Computed values

CoFe2O4 (Fd-3m) | DFT (LDA) | net magnetization: 0.71 μB per atom [experiment: saturation moment per atom = 0.529 μB (inverse spinel, extrapolated to 0 K)]